Task: estimate the r2SCAN+rVV10 with HSE06 band edges result for Cs2TeCl6(110) deposited on CuGaS2(110).
Answer: valence offset (film less substrate) -1.99 eV and conduction offset (film less substrate) -0.983 eV

Q: What does r2SCAN+rVV10 give for the Sr(0001)/KF(100) interface?
A: The shortest distance across is 2.52 Å and the interface dipole is 3.01 eV.

Q: What does r2SCAN+rVV10 with HSE06 band edges give for I41/amd HfSiO4(100) on I41/amd ZrSiO4(100)?
A: The valence offset (film less substrate) is -0.0943 eV and the conduction offset (film less substrate) is 0.706 eV.

Q: What does r2SCAN+rVV10 give for ε1-Cu3Ge [Pmmn]?
A: The magnetic moment is 0.00 μB per atom.

Q: What does r2SCAN+rVV10 give for the LaGa2(0001)/YGa2(0001) interface?
A: The work of separation is 3.59 J/m², the shortest distance across is 3.14 Å and the contact potential is 0.709 eV.

Task: estimate the r2SCAN+rVV10 result for the interface between V(110) and TiAl-terminated Ti3AlN(001) (antiperovskite type).
Answer: work of separation 3.74 J/m², work of adhesion (at most twice the metal's surface energy) 3.74 J/m², contact angle 73.7 degrees and spacing 2.24 Å

Task: estimate the r2SCAN+rVV10 result for the ScAl3(110)/AlAs(110) interface.
Answer: shortest distance across 2.62 Å and interface dipole -1.25 eV

Q: What does r2SCAN+rVV10 with HSE06 band edges give for a HfSiS(001) contact on ScAlN2(010) [wurtzite (10-10)] (remark: this method failed a lab check: a barrier's change between two metals on one substrate)?
A: The electron barrier is 3.36 eV and the hole barrier is 0.850 eV.